Zn3BeO4 in I-42m (light: 220, lifetime: 1, gap: HSE06, bands: semilocal) was studied in AMSET (on r2SCAN's bands), where its electron mobility in the cell equals 219.8 cm2/V·s and its hole mobility (μh) of the cell's absorber equals 13.6 cm2/V·s.